DFT results

Formula & Symmetry & Case & Method & Workfunction [eV] \\
\hline
AlTc$_{2}$(103) surface & I4/mmm & - & DFT-PBEsol & 4.93 \\
anti-ThCr2Si2-type BiEr$_{2}$O$_{2}$(105) surface & - & - & DFT-r2SCAN & 3.81 \\
HfTiSb & I4/mmm & (001) surface & DFT-r2SCAN & 3.25 \\
RuTi$_{5}$(011) surface & C2/m & - & DFT-r2SCAN & 3.39 \\
GeNb$_{4}$Ni(310) surface & I422 & non-spin-polarized & DFT-r2SCAN & 4.05 \\
Er6BeS5 & C2/m & (11-1) surface & DFT-r2SCAN & 2.28 \\
B2 MnNi(210) surface & - & - & DFT-r2SCAN & 4.19 \\
CaGe$_{2}$Zn$_{2}$(001) surface & I4/mmm & - & DFT-r2SCAN & 3.35 \\
Heusler GaNi$_{2}$Ta(110) surface & - & non-spin-polarized & DFT-r2SCAN & 4.54 \\
BiTeTh(110) surface & P4/nmm & - & r²SCAN+rVV10 & 3.54 \\
Cu$_{15}$Sr$_{2}$Zn$_{2}$(01-12) surface & R-3m & - & DFT-r2SCAN & 3.45 \\
Ta5Si3N & P63/mcm & (10-10) surface & DFT-r2SCAN & 4.80 \\
Y3Au4Ga7 & Immm & (011) surface & DFT-r2SCAN & 3.91 \\
Fe$_{4}$Zn(11-23) surface & R-3m & - & DFT-r2SCAN & 4.07 \\
Al$_{8}$Fe$_{3}$(10-1) surface & C2/c & - & r²SCAN+rVV10 & 3.50 \\
BaSrAuSi3 & Fmmm & (012) surface & DFT-r2SCAN & 3.17 \\
Ca$_{3}$In$_{4}$Sn(114) surface & Cmcm & - & r²SCAN+rVV10 & 3.78 \\
C$_{2}$V$_{5}$(010) surface & C2/m & - & DFT-r2SCAN & 3.56 \\
Zr2Sb & I4/mmm & (112) surface & DFT-r2SCAN & 3.81 \\
Fe$_{3}$GeTa$_{2}$(10-12) surface & P6$_{3}$/mmc & - & DFT-r2SCAN & 3.94 \\
Hg$_{5}$Pb(130) surface & Pmmn & - & DFT-PBEsol & 4.19 \\
Cd$_{7}$Pt$_{4}$Sr$_{3}$(013) surface & Immm & - & DFT-r2SCAN & 2.81 \\
BGaPt$_{3}$(0001) surface & R32 & - & DFT-r2SCAN & 5.03 \\
ZrMnSi & Pnma & (101) surface & r²SCAN+rVV10 & 3.66 \\
N$_{2}$SiTa$_{3}$(10-10) surface & P6$_{3}$/mmc & - & DFT-r2SCAN & 3.53 \\
Cu$_{4}$La$_{2}$Zn$_{5}$(110) surface & Fmmm & - & DFT-r2SCAN & 3.41 \\
Er$_{3}$Te$_{2}$Tl(001) surface & Immm & - & r²SCAN+rVV10 & 3.17 \\
Ga$_{2}$Y$_{2}$Zn$_{15}$(10-10) surface & R-3m & - & DFT-r2SCAN & 4.28 \\
CaRuO$_{3}$ (calcium ruthenium trioxide) & Pnma & (121) face & DFT-r2SCAN & 4.63 \\
CoTcZr$_{2}$(211) surface & Fm-3m & - & DFT-r2SCAN & 3.53 \\
CGeNbV(10-10) surface & P-3m1 & - & DFT-r2SCAN & 3.99 \\
Ca3Sn5 & Cmcm & (221) surface & DFT-r2SCAN & 3.36 \\